HISS + one-dimensional multiphonon theory with HSE06 coupling predicts that zinc at the silicon position in beta-silicon nitride (#176) (net spin 1 μB at charge +1 and 2 μB at charge 0) (remark: the spin is unsure; a lower electronic state was found; one vibration describes it poorly; the carrier changes its orbital on the way; from an extrapolated curve; such values missed their lab check badly, and real capture can be far faster) has a hole capture cross section by direct multiphonon emission at 300 K for the defect in charge state 0 of 4.1e-24 cm². DFT (r2SCAN) predicts that germanium at the aluminum position in rhombohedral aluminum fluoride has a germanium Bader net charge at a total defect charge of +1 of 2.88 e and a germanium Bader net charge at a total defect charge of -1 of 1.64 e. DFT (r2SCAN) gives an extra W atom in amorphous Ti37Al27C36 (relaxed from the largest voids, mean over sites) (remark: a learned potential made the glass) a magnetic moment of W at rest of 0.0 μB and a nearest-neighbor distance of W in the relaxed structure of 2.10 Å. r2SCAN+rVV10 gives the etch step (*O)3GeF + HF(g) → (*O)2GeF2 + *OH (HF breaking the Ge-O back bond; Ge in place of the reacting Si atom) on hydroxylated (101) face of α-cristobalite (SiO2) bearing 4.9 Q³ silanols per nm² (1.63 nm² cell) (remark: not checked against measurements) an adsorption energy E_ads before reaction (negative = exothermic) of -0.69 eV, an E_rxn (product minus isolated reactants) of -0.25 eV and a net energy change from non-interacting reactants to product at the preferred site among those tested of -0.35 eV. transition-state theory on HSE06-D3(BJ)//r2SCAN+rVV10 predicts that the reaction F* + BuSH → SBu* + HF (BuSH = butanethiol) on a-HfO2 (F coverage: 6.7 nm⁻²) (1.19 nm² cell, gas at 10 Pa) (remark: r2SCAN+rVV10 missed its lab check on sticking probabilities; one patch of a glass that a learned potential made; other bonds change too; the slab has a lower form) has a log10 of the backward rate constant (s⁻¹) at 250 °C of 6.9. HSE06 on r2SCAN geometries gives an O atom (bonded to 3 In and 1 Zn; 3.14 Å from the defect) at an O vacancy (charge +2; the missing O was bonded to 2 In and 1 Ga; nearest metals Ga at 2.4 Å, In at 2.6 Å, Ga at 3.2 Å, In at 3.3 Å and Zn at 3.4 Å) in amorphous In-Ga-Zn oxide (In:Ga:Zn = 3:1:2) (remark: such values missed their lab check; a learned potential made the glass; the sign means little, as η is near 1) a ¹⁷O NMR quadrupolar coupling parameter C_Q of -3.22 MHz. r2SCAN + spin-orbit coupling + Boltzmann transport with a constant mean free path gives Li2CdSn (#225) (r2SCAN structure) (remark: the same calculation in r2SCAN missed its lab check; the lattice has imaginary phonons at 295 K in one or more functionals; the mean Hall coefficient's sign depends on the scattering that is assumed) an ordinary Hall coefficient R0 in the weak-field limit at 295 K (negative for electron-like carriers) of -0.317 ×10⁻¹⁰ m³/C. rev-vdW-DF2 gives the reaction 8 RuAl(s) + Ru3(CO)12(g) → 4 Al2O3(s) + 11 Ru(s) + 12 C(s) (remark: this method missed its lab check, putting depositions too far uphill) a reaction energy (electronic) of -36.63 eV, a free energy change of the reaction at 200 °C, 1 bar of each gas of -32.82 eV, a free energy change of the reaction at 300 °C, 1 bar of each gas of -32.06 eV and a free energy change of the reaction at 400 °C, 1 bar of each gas of -31.27 eV. LDA on r2SCAN+rVV10 geometries gives a free-standing (101) film of 8 cation layers cut from polar orthorhombic (Pca21) ZrO2 (polar axis c, with 3 H2O taken up on each face and 1 × (H⁺ taken off on the positive face and H⁺ added on the negative face) per 37 Å² cell) (remark: not checked against measurements) a surface formation energy (mean of both faces, relative to the crystal and free H2O at 0 K) of -0.4 J/m^2, a formation energy relative to monoclinic P21/c bulk and gas-phase H2O at 0 K of -86.9 meV per cation, a bulk energy of the parent phase with respect to monoclinic P21/c bulk of 40.1 meV per cation and a H2O uptake energy per cell with respect to the clean slab (negative values favor uptake) of -11.395 eV. ωB97M-V/SMD//B3LYP-D4 predicts that the aqueous Ge(SiH3)3-SiH3 + F⁻ reaction (Ge–Si cleavage, SiGe cluster model) (3 further explicit waters, etchant at 1 mol/L, direct path with no adduct) (remark: this method missed its lab check) has a ΔEel(separated reactants → reactant complex) of -22.6 kJ/mol, an electronic energy of the first transition state relative to the separated reactants (Ge-F forms and Ge-Si breaks) of 117.6 kJ/mol, an electronic energy of the reaction intermediate (bond broken, new group bound to the centre) relative to the isolated reactants of 110.8 kJ/mol, an electronic energy of the second transition state relative to the separated reactants (Ge-O forms and H transfer) of 136.3 kJ/mol and an electronic energy ΔE of the product complex referenced to the free reactants of 14.9 kJ/mol. HSE06-D3(BJ)//r2SCAN+rVV10 gives the reaction O-H* + TiCl4 → O-TiCl3* + HCl at a full inhibitor layer of butanethiol (bound by BuSH + OH* → C4H9S* + H2O; 2.7 per nm²) on OH-terminated amorphous TiO2 (4.1 OH nm⁻²) (1.46 nm² cell) (remark: not checked against measurements; an unconfirmed saddle; one patch of a glass that a learned potential made) a transition-state energy relative to the separated reactants of -0.90 eV, an activation barrier from the adsorbed state of 0.95 eV and a change in transition-state energy due to the inhibitor (inhibited − uninhibited, most favorable site on each) of 0.39 eV. r2SCAN+rVV10//rev-vdW-DF2 gives CHOH(ads) on Cl-precovered Rh(111) with an Cl areal density of 6.0 × 10^14 cm⁻² (1.01 nm² cell) (remark: the same calculation in rev-vdW-DF2 missed its lab check on clean surfaces; the slab's lower magnetic state isn't used) a formation energy relative to CH4(g), H2O(g) and H2(g) of 1.37 eV and a change in adsorption energy relative to the clean surface (positive = weaker binding) of 0.10 eV.